First-principles data

Ta_i in beta-silicon nitride (P63/m) (lowest-energy configuration for each charge state) was studied in DD-r²SCAN (remark: not checked against measurements), where its relaxation volume (charge +2, Fermi level at the valence band top) equals 3.9 Å³ and its relaxation volume (charge +2, Fermi level at the conduction band bottom) equals 8.4 Å³.
Within r2SCAN, the N_i-C_i complex in diamond cubic silicon (Fd-3m) (lowest-energy configuration for each charge state) is found to have a relaxation volume (charge -1, Fermi level at the valence band top) of 15.3 Å³, a relaxation volume (charge -1, Fermi level at the conduction band bottom) of 18.1 Å³, a slope of the formation energy with tensile biaxial strain in the (001) plane (charge -1, Fermi level at the valence band top, minimum over orientations) of -223 meV/%, a slope of the formation energy with tensile biaxial strain in the (001) plane (charge -1, Fermi level at the valence band top, maximum over orientations) of 94 meV/%, a slope of the formation energy with tensile strain under uniaxial stress along [110] (charge -1, Fermi level at the valence band top, minimum over orientations) of -174 meV/% and a slope of the formation energy with tensile strain under uniaxial stress along [110] (charge -1, Fermi level at the valence band top, maximum over orientations) of 56 meV/%.
Within HSE06, V_O in c-indium(III) oxide (lowest-energy configuration for each charge state) (remark: not checked against measurements) is found to have a relaxation volume (charge +2, Fermi level at the valence band top) of 4.0 Å³, a relaxation volume (charge +2, Fermi level at the conduction band bottom) of 15.8 Å³, a slope of the formation energy with tensile biaxial strain in the (001) plane (charge +2, Fermi level at the valence band top, minimum over orientations) of -45 meV/%, a slope of the formation energy with tensile biaxial strain in the (001) plane (charge +2, Fermi level at the valence band top, maximum over orientations) of -41 meV/%, a slope of the formation energy with tensile strain under uniaxial stress along [110] (charge +2, Fermi level at the valence band top, minimum over orientations) of -39 meV/% and a slope of the formation energy with tensile strain under uniaxial stress along [110] (charge +2, Fermi level at the valence band top, maximum over orientations) of 10 meV/%.
Within r2SCAN, the V_As-C_As complex in zinc-blende aluminum arsenide (lowest-energy configuration for each charge state) (remark: not checked against measurements) is found to have a relaxation volume (charge +2, Fermi level at the valence band top) of -12.3 Å³, a relaxation volume (charge +2, Fermi level at the conduction band bottom) of -18.6 Å³, a slope of the formation energy with tensile biaxial strain in the (001) plane (charge +2, Fermi level at the valence band top, minimum over orientations) of 22 meV/%, a slope of the formation energy with tensile biaxial strain in the (001) plane (charge +2, Fermi level at the valence band top, maximum over orientations) of 81 meV/%, a slope of the formation energy with tensile strain under uniaxial stress along [110] (charge +2, Fermi level at the valence band top, minimum over orientations) of -11 meV/% and a slope of the formation energy with tensile strain under uniaxial stress along [110] (charge +2, Fermi level at the valence band top, maximum over orientations) of 41 meV/%.
Y_Ca in alpha-calcium fluoride (lowest-energy configuration for each charge state) was studied in HSE06 (remark: not checked against measurements), where its relaxation volume (charge +1, Fermi level at the valence band top) equals -0.5 Å³, its relaxation volume (charge +1, Fermi level at the conduction band bottom) equals 11.7 Å³, its slope of the formation energy with tensile biaxial strain in the (001) plane (charge +1, Fermi level at the valence band top) equals 4 meV/% and its slope of the formation energy with tensile strain under uniaxial stress along [110] (charge +1, Fermi level at the valence band top) equals 1 meV/%.
Within HSE06, the N_i-H_i complex in 4H-silicon carbide (lowest-energy configuration for each charge state) (remark: not checked against measurements) is found to have a relaxation volume (charge +1, Fermi level at the valence band top) of 11.8 Å³, a relaxation volume (charge +1, Fermi level at the conduction band bottom) of 12.2 Å³, a slope of the formation energy with tensile biaxial strain in the (001) plane (charge +1, Fermi level at the valence band top) of -359 meV/%, a slope of the formation energy with tensile strain under uniaxial stress along [100] (charge +1, Fermi level at the valence band top, minimum over orientations) of -181 meV/% and a slope of the formation energy with tensile strain under uniaxial stress along [100] (charge +1, Fermi level at the valence band top, maximum over orientations) of -63 meV/%.
Within HSE06, P_i in sphalerite (zinc sulphide) (in the lowest-energy configuration along its migration path) (remark: a rival form or path lies close; not checked against measurements) is found to have a relaxation volume (charge -1, Fermi level at the valence band top) of 22.8 Å³ and a relaxation volume (charge -1, Fermi level at the conduction band bottom) of 12.7 Å³.
Fe_Si in disilicon dinitride oxide (Cmc21) (lowest-energy configuration for each charge state) was studied in HSE06 (remark: not checked against measurements), where its relaxation volume (charge -2, Fermi level at the valence band top) equals 15.4 Å³ and its relaxation volume (charge -2, Fermi level at the conduction band bottom) equals -3.2 Å³.
Within DD-r²SCAN, Ti_i in germanium-I (lowest-energy configuration for each charge state) is found to have a relaxation volume (charge +1, Fermi level at the valence band top) of 14.0 Å³, a relaxation volume (charge +1, Fermi level at the conduction band bottom) of 21.7 Å³, a slope of the formation energy with tensile biaxial strain in the (001) plane (charge +1, Fermi level at the valence band top) of -84 meV/% and a slope of the formation energy with tensile strain under uniaxial stress along [110] (charge +1, Fermi level at the valence band top) of -41 meV/%.
Within DD-r²SCAN, Au_i in monoclinic hafnia (lowest-energy configuration for each charge state) (remark: not checked against measurements) is found to have a relaxation volume (charge +3, Fermi level at the valence band top) of 13.2 Å³, a relaxation volume (charge +3, Fermi level at the conduction band bottom) of 17.0 Å³, a slope of the formation energy with tensile biaxial strain in the (001) plane (charge +3, Fermi level at the valence band top) of -262 meV/% and a slope of the formation energy with tensile strain under uniaxial stress along [100] (charge +3, Fermi level at the valence band top) of -62 meV/%.
Within r2SCAN, Al on Ru's site paired with interstitial Ru in ruthenium aluminide (Pm-3m) (lowest-energy configuration found) is found to have a relaxation volume (108-site supercell) of 25.5 Å³, a Bader charge of the antisite Al atom of 1.64 e and a Bader charge of the interstitial Ru atom of -2.18 e.
Within DD-r²SCAN, N on O's site next to a vacancy of O in InGaZnO4 (P2/m) (with its cations ordered, in its lowest form at each charge) (remark: the pair may not be bound; not checked against measurements) is found to have a relaxation volume (charge +2, Fermi level at the valence band top) of 6.3 Å³ and a relaxation volume (charge +2, Fermi level at the conduction band bottom) of 13.7 Å³.
Interstitial B in Cu (Fm-3m) (in the lowest form on its migration path) was studied in PBEsol (remark: this method missed its lab check), where its relaxation volume equals 9.7 Å³.
Li_i in cubic boron arsenide (F-43m) (in the lowest-energy configuration along its migration path) was studied in HSE06 (remark: not checked against measurements), where its relaxation volume (charge +1, Fermi level at the valence band top) equals 7.2 Å³ and its relaxation volume (charge +1, Fermi level at the conduction band bottom) equals 6.1 Å³.
Ti_i in zinc-blende gallium(III) arsenide (F-43m) (lowest-energy configuration for each charge state) was studied in HSE06, where its relaxation volume (charge +1, Fermi level at the valence band top) equals 12.5 Å³, its relaxation volume (charge +1, Fermi level at the conduction band bottom) equals 31.3 Å³, its slope of the formation energy with tensile biaxial strain in the (001) plane (charge +1, Fermi level at the valence band top) equals -65 meV/% and its slope of the formation energy with tensile strain under uniaxial stress along [110] (charge +1, Fermi level at the valence band top) equals -32 meV/%.
Within HSE06, Ta_i in wurtzite gallium(III) nitride (lowest-energy configuration for each charge state) (remark: the same atoms are lower as another defect; not checked against measurements) is found to have a relaxation volume (charge +3, Fermi level at the valence band top) of 22.9 Å³, a relaxation volume (charge +3, Fermi level at the conduction band bottom) of 41.2 Å³, a slope of the formation energy with tensile biaxial strain in the (001) plane (charge +3, Fermi level at the valence band top) of -535 meV/%, a slope of the formation energy with tensile strain under uniaxial stress along [100] (charge +3, Fermi level at the valence band top, minimum over orientations) of -188 meV/% and a slope of the formation energy with tensile strain under uniaxial stress along [100] (charge +3, Fermi level at the valence band top, maximum over orientations) of -179 meV/%.
Ta on Si's site in Ta2Si (I4/mcm) was studied in r2SCAN, where its relaxation volume (192-site supercell) equals 10.3 Å³, its distance from the defect atom to the nearest Si atom equals 2.56 Å and its Bader charge of the Ta defect atom equals -0.57 e.
Au_i in diamond (carbon) (in the lowest-energy configuration along its migration path) was studied in PBEsol (remark: the same calculation in r2SCAN missed its lab check), where its relaxation volume (charge +1, Fermi level at the valence band top) equals 25.0 Å³ and its relaxation volume (charge +1, Fermi level at the conduction band bottom) equals 25.8 Å³.
Hf_Ru in ruthenium metal (P63/mmc) was studied in r2SCAN, where its relaxation volume (216-site supercell) equals 6.6 Å³, its distance from the defect atom to the nearest Ru atom equals 2.71 Å and its Bader charge of the Hf defect atom equals 1.61 e.
Hg_Mg in B1 magnesia (lowest-energy configuration for each charge state) was studied in DD-r²SCAN (remark: not checked against measurements), where its relaxation volume (charge +2, Fermi level at the valence band top) equals 10.7 Å³ and its relaxation volume (charge +2, Fermi level at the conduction band bottom) equals 31.4 Å³.
Within r2SCAN, off-center O on Cu's site in Al3Cu2 (P-3m1) (remark: another form has nearly the same energy) is found to have a relaxation volume (180-site supercell) of 0.2 Å³, a distance from the defect atom to the nearest Al atom of 1.80 Å, a displacement of the O defect atom from the center of its site of 1.47 Å and a Bader charge of the O defect atom of -1.84 e.
Pt_Al in Al3Pt2 (P-3m1) (2d Wyckoff site of Al) was studied in r2SCAN, where its relaxation volume (180-site supercell) equals 3.0 Å³, its distance from the defect atom to the nearest Al atom equals 2.67 Å, its displacement of the Pt defect atom from the center of its site equals 0.07 Å and its Bader charge of the Pt defect atom equals -1.11 e.
Within r2SCAN, Ge on Ni's site in Ni2Si (Pnma) (the 4c Ni site whose nearest neighbor is Si at 2.29 Å) is found to have a relaxation volume (192-site supercell) of 6.7 Å³, a distance from the defect atom to the nearest Ni atom of 2.49 Å, a displacement of the Ge defect atom from the center of its site of 0.09 Å and a Bader charge of the Ge defect atom of -0.05 e.
The Ta vacancy at the top of the slip by 1/2[1-11] on (110) in tantalum metal (Im-3m) was studied in r2SCAN, where its relaxation volume (far from the fault) equals -7.9 Å³.